Q: What does PBEsol give for Li$_{3}$PTeSe$_{3}$ (space group Cm) ((100) plane strained biaxially by +1.5%)?
A: The lowest ω$_{opt}$(Γ) (< 0 if imaginary) is 34.73 cm⁻¹, the one-third of the trace of the high-frequency dielectric tensor is 6.132 and the static refractive index n(0) averaged over directions is 2.476.

Task: estimate the rVV10 result for TlPN$_{2}$ (space group Fd$\bar{3}$m) (fixed CsPN$_{2}$ cell).
Answer: lowest ω$_{opt}$(Γ) (< 0 if imaginary) -193.8 cm⁻¹

Q: What does PBEsol give for CdHgTe$_{2}$ (space group Pmc2$_{1}$)?
A: The lowest ω$_{opt}$(Γ) (< 0 if imaginary) is 19.32 cm⁻¹, the lattice thermal conductivity (κ$_{xx}$ + κ$_{yy}$ + κ$_{zz}$)/3 at 300 K is 1.546 W/mK and the orientation-averaged phonon thermal conductivity at 300 K for isotopically pure material is 1.551 W/mK.

Task: estimate the HSE06 result for Zr2RuCo3 (space group R-3m) (remark: doubtful: the cells may be in different spin or electronic states, so their differences needn't come from the stated change).
Answer: lowest ω$_{opt}$(Γ) (< 0 if imaginary) 72.68 cm⁻¹